Computed values

Within DFT (r2SCAN), Cs2KNaOI2 (space group Immm) (-1.2% (001) biaxial strain) is found to have a unit cell dimension a of 4.786 angstrom, a b lattice parameter of 5.726 angstrom, a lattice constant c of 19.07 angstrom, a volumetric mass density of 3.798 g/cm³, a mean nearest-neighbour (NN) spacing of 2.908 angstrom and a distance from oxygen to the closest atom in its first coordination shell of 2.393 angstrom. Within rVV10, MnZnSe2 (space group P-4m2) is found to have a net magnetization of 0.00 Bohr magnetons per atom. TaNb2S6H3 (space group Cm) was studied in rVV10, where its incompressibility equals 59 GPa. HfNiCuIn (space group F-43m) was studied in DFT (r2SCAN), where its incompressibility equals 151 GPa. SrTiF6 (space group R-3m) (-1.5% (0001) biaxial strain) was studied in HISS, where its theoretical minimum vertical band gap equals 7.667 eV. Hf2Zr3Ga (space group P4/mmm) was studied in HSE12s+SOC, where its theoretical bandgap energy equals 0.00 eV. LiIn2SbS2 (space group I-4m2) was studied in vdW-DF-cx, where its mean atomic volume equals 26.7 Å³/atom. BAl4Sb5 (space group Cm) was studied in hybrid DFT (HSE06), where its theoretical bandgap energy equals 0.95 eV.